Computed values

compound & space group & case & theory & remark & average volume per atom [Å³/atom] \\
\hline
ordered Al₀.₂₅In₀.₇₅N & No. 25 & - & DFT (LDA) & - & 14 \\
K₅RbS₆ & No. 38 & -1.5% (100) biaxial strain & r2SCAN+D4 & - & 30 \\
TiCo2Al & P4/mmm & - & EAM (force field) & doubtful: it relaxed to a cell whose proportions differ from the given one's by over 8% & 14 \\
BiAlO3 & R3m & -1.5% biaxial strain in the (0001) plane & PET-OMat-S (machine-learned potential) & - & 11 \\
HfZrCN & No. 160 & -0.8% (0001) biaxial strain & DFT-PBEsol & - & 12 \\
ordered ZnS₀.₆Se₀.₄ & No. 8 & +1% axial strain in the [001] direction & PET-MAD-S 1.6 (machine-learned potential) & - & 21 \\
Sn₄Ge₇Si & No. 156 & +0.8% (0001) biaxial strain & GFN1-xTB (tight binding) & - & 27 \\
Mn6O & P-31m & +0.5% uniaxial strain along [0001] & DFT-PBE & - & 10 \\